Calculated properties

r²SCAN+rVV10 gives the etch step *CuBr + *Br → CuBr2(g) (the Cu is an adatom, and takes Br from the terrace) on Cu(111) with 4.6×10¹⁴ cm⁻² Br adsorbed on the terrace (simulation cell with a 0.88 nm² cross-section parallel to the surface) (remark: the saddle may be that of another motion) a ZPE correction to the activation energy of -0.01 eV. ωB97M-V//ωB97X-D3(BJ) predicts that the reaction CrF4⁺(g) → CrF3(g) + F⁺(g) (remark: not checked against measurements; unsure, as CCSD(T) disagrees) has an E_diss at 0 K of 8.91 eV. optB86b-vdW on r²SCAN geometries predicts that Co_Nb in Nb (niobium metal) (Im-3m, No. 229) has a local magnetic moment on Co of 0.0 Bohr magnetons. transition-state theory on HSE06-D3(BJ)//r²SCAN+rVV10 predicts that the reaction O-SiH3* + H2O → O-SiH2(OH)* + H2 (co-reactant's ligand exchange; following O-H* + SiH3(NiPr2) → O-SiH3* + HNiPr2; the grafted Si is bonded to one O of the surface) on α-cristobalite SiO2(101) with 4.9 single Si-OH groups per nm² (cell cross-section 1.63 nm² parallel to the surface) (remark: r2SCAN+rVV10 missed its lab check on barriers) has a common logarithm of the barrier-crossing frequency per free site, in s⁻¹, from the gas at 1 Torr and 100 °C of -8.0, a common logarithm of the barrier-crossing frequency per free site, in s⁻¹, from the gas at 1 Torr and 200 °C of -6.4, a common logarithm of the barrier-crossing frequency per free site, in s⁻¹, from the gas at 1 Torr and 300 °C of -5.4, a common logarithm of the barrier-crossing frequency per free site, in s⁻¹, from the gas at 1 Torr and 400 °C of -4.7, a log10 k (s⁻¹) for barrier crossing from the adsorbed state, 100 °C of -5.5 and a log10 k (s⁻¹) for barrier crossing from the adsorbed state, 200 °C of -2.2. r²SCAN+rVV10 predicts that the reaction Si-H + H2 → Si-H + H2 of one molecule with one Si-H bond in hydrogenated amorphous silicon, with 10% H (modelled as H12Si108) (at one 1.49 Å bond picked as typical, with the attacked Si bonded to 1 H and 3 Si, and the leaving H to 1 Si) (remark: this method missed its lab check on reaction energies; a learned potential made the glass; some cells of the glass have a lower form; an exchange, so it measures only a rearrangement of the glass) has a ΔG_r (byproduct removed to the gas phase, T = 25 °C, p_i = 1 bar for every gas) of 0.00 eV, a ΔG_r (byproduct removed to the gas phase, T = 400 °C, p_i = 1 bar for every gas) of 0.00 eV and a ΔG_r (byproduct removed to the gas phase, T = 900 °C, p_i = 1 bar for every gas) of 0.00 eV. PBEsol ΔSCF on r²SCAN+rVV10 geometries gives a C atom (bonded to 2 H, C and Zn) of intact adsorbed ZnEt2 on bare, unpassivated (-111) surface of the monoclinic polymorph of HfO2 (θ = 0.76 nm⁻²) (remark: not checked against measurements) a core-level C 1s binding-energy shift (relative to C bonded to 2 H, C and Zn in gaseous ZnEt2) of -0.63 eV. LAK on r²SCAN geometries predicts that monoclinic β-Ga2O3 (C2/m) with 4.17% of the Ga atoms replaced by Ta (1.6×10²¹ cm⁻³) (charge-neutral periodic doping, site bonded to 6 oxygen atoms, cell fixed to the undoped r2SCAN lattice, no spin-orbit interaction) (remark: not checked against measurements) has a doped-to-undoped band velocity ratio at the Fermi surface, corrected for supercell band folding of 0.96, a spectral weight of the unfolded band at the Fermi surface of 95 %, a Ta band character at E_F of 2.4 % and a fraction of the band on the replaced host atom prior to doping, at the Fermi surface of 2.1 %. ωB97M-V//ωB97X-D3(BJ) gives ion-pair production in the gas phase (e + Ru(CO)3(N2) → CO⁺ + Ru(CO)2(N2)⁻ + e) (remark: not checked against measurements; unsure, as CCSD(T) disagrees) a 0 K thermochemical limit for the reaction of 14.50 eV. r²SCAN + a Boltzmann-Landauer line model gives a polycrystalline fcc Ir interconnect line with no liner (depth-to-width ratio 2, at 295 K, specularity p = 0, grain length equal to conductor width) (remark: not checked against measurements; some of the line model's inputs missed their lab checks; the comparison may favor copper; the functionals differ widely on the bulk resistivity) a resistance relative to a 1 nm-lined Cu line at a trench width of 10 nm of 1.06, a resistance relative to a 1 nm-lined Cu line at a trench width of 20 nm of 1.49 and a resistance relative to a 1 nm-lined Cu line at a trench width of 50 nm of 2.02. DFT (r2SCAN) gives tetragonal Ni12P5 (structure optimized with r2SCAN) a ⟨v_F⟩ of 3.02 ×10⁵ m/s. rev-vdW-DF2 predicts that Rh(acac)3 adsorbed on Al/Rh-terminated RhAl(110) (acac: acetylacetonate) (remark: this method missed its lab check) has an adsorption energy ΔE_ads (exothermic negative) of -1.08 eV and a reaction energy to form it from solid rhodium and gaseous CH4, H2O and H2 of 15.64 eV. HSE06 on r²SCAN geometries predicts that an O atom (bonded to 3 In at 2.12 to 2.26 Å) in amorphous In2O3 (defect-free, quenched sample 3) (remark: such values missed their lab check; a learned potential made the glass; the sign means little, as η is near 1) has a C_Q(¹⁷O) of 1.92 MHz. DFT (r2SCAN) predicts that an O atom (bonded to 1 Ga and 3 Zn; 3.35 Å from the defect) at an O vacancy (charge +2; the missing O was bonded to 2 In and 1 Zn; nearest metals In at 2.2 Å, Zn at 2.5 Å, Ga at 2.9 Å, In at 3.4 Å and Zn at 3.5 Å) in amorphous InGaZnO4 (cooled at 3 K/ps) (remark: such values missed their lab check; a learned potential made the glass) has a C_Q(¹⁷O) of 2.93 MHz and an EFG asymmetry parameter η of 0.43. rev-vdW-DF2 predicts that CCHO adsorbed on Ru(10-15) has a shortest adsorbate-to-substrate C–Ru bond distance of 1.99 Å, a shortest adsorbate-to-substrate O–Ru bond distance of 2.14 Å, a C–C bond length in the adsorbate of 1.42 Å, a d(C–H) in the adsorbate of 1.10 Å and a d(C–O) in the adsorbate of 1.35 Å. LAK on r²SCAN geometries gives a Ga atom (bonded to 4 O; 3.18 Å from the defect) at interstitial H (charge -1; as H on metal; nearest metals In at 1.8 Å, In at 1.9 Å, Ga at 2.8 Å, Ga at 3.2 Å and In at 3.5 Å) in amorphous oxide of In and Ga in the atomic ratio 3:1 (remark: such values missed their lab check; a learned potential made the glass; usually not the lowest form at this charge) a ⁷¹Ga quadrupole coupling constant (C_Q) of -20.0 MHz. collision-limit rate theory on ωB97M-V//ωB97X-D3(BJ) predicts that the gas-phase ligand-exchange reaction NbF5 + AlCl3 → NbClF4 + AlCl2F (remark: not checked against measurements; no saddle was found, and the real rate may be far lower; the pair may be trapped as a complex) has a base-10 logarithm of an upper limit to the limiting high-pressure rate constant k_∞ in cm³ molecule⁻¹ s⁻¹ at 100 °C of -10.0, a base-10 logarithm of an upper limit to the limiting high-pressure rate constant k_∞ in cm³ molecule⁻¹ s⁻¹ at 200 °C of -9.8, a base-10 logarithm of an upper limit to the limiting high-pressure rate constant k_∞ in cm³ molecule⁻¹ s⁻¹ at 300 °C of -9.7 and a base-10 logarithm of an upper limit to the limiting high-pressure rate constant k_∞ in cm³ molecule⁻¹ s⁻¹ at 400 °C of -9.7. RPBE gives the lithium carbide LiC6 (P6/mmm, No. 191) (remark: not checked against measurements) an electron-phonon mass enhancement parameter λ of 0.380, a λ_tr along the a axis of 0.400, a transport EPC constant λ_tr (c axis) of 0.388 and an Allen-Dynes logarithmic average phonon frequency of 87.6 meV. B3LYP-D4/C-PCM gives the intermediate in the aqueous cleavage of the Si-C bond of Si(OH)2F-CH2SiH3 (a cluster model of SiC or SiCO) by F⁻ (3 further explicit waters, etchant at 1 mol/L, associative path; at this point: adduct) a Si(central)–C(leaving) bond length of 1.876 Å. r²SCAN on r²SCAN+rVV10 geometries predicts that a C atom (in C4H10Ga; bonded to 2 H, C and Ga; one of 2 alike) of the adsorbed product of the step O-H* + GaEt3 → O-GaEt2* + C2H6 on hydroxylated (0001) slab of wurtzite ZnO (bridging OH: 5.6 nm⁻²) (θ = 0.92 nm⁻²) (remark: the slab has an unscreened polarization field; the product may have lower forms) has a C Bader charge (ground state) of -0.30 e, a Bader charge of C with the core hole (hole charge included) of -1.16 e, a core-hole-induced increase in the adsorbate's Bader electron count (overestimates CT) of 0.16 and a max–min spread in initial-state C 1s chemical shifts among like atoms of 0.08 eV. PBE0-D3(BJ)/SMD//B3LYP-D4 predicts that the aqueous cleavage of the Si-O bond of Si(OH)2F-OSiH3 (a cluster model of SiO2) by acid hydrolysis with H3O⁺ (4 further explicit waters, etchant at 1 mol/L, an alternative to the lowest path found, associative path) (remark: this method missed its lab check; probably too high, as the hydronium must stay beside the bond) has a largest free energy barrier at 25 °C measured from the reactants or any preceding minimum of 69.7 kJ mol⁻¹. ωB97M-V//ωB97X-D3(BJ) gives the removal of one fluorine atom from an isolated ClF5 molecule to leave ClF4 (remark: not checked against measurements) a 0 K bond dissociation energy of 1.77 eV. HSE06 on r²SCAN+rVV10 geometries gives Be-doped rock-salt MgO (4 Be replacing Mg in 16 formula units) (most favorable arrangement found, no external stress) (remark: not checked against measurements) an energy ΔE relative to a phase-separated mixture of 0.75 MgO (B1) and 0.25 BeO (B4) of 239.7 meV per formula unit. optB88-vdW//rev-vdW-DF2 predicts that the reaction TiH(CH3)Cl2* → Ti(CH3)Cl2* + H* on Al-terminated Al3Ti(110) (remark: the same calculation in rev-vdW-DF2 missed its lab check) has a forward activation barrier from the adsorbed reactant of 0.84 eV. HSE06 on r²SCAN geometries predicts that GaN:Zn (P63mc, [Zn] = 2.7×10²¹ cm⁻³, 6.25% of Ga sites) (neutral dopants arranged periodically, fixed undoped r2SCAN cell, without spin-orbit interaction) (remark: not checked against measurements; its carriers are neither clearly free nor bound) has a ΔE_C on doping (host-core aligned) of 0.094 eV, a spectral weight retained by the conduction band edge of 99 %, a Zn character of the CBM of 1.5 % and a difference in conduction band edge energy between spin channels (minority minus majority) of 0.027 eV.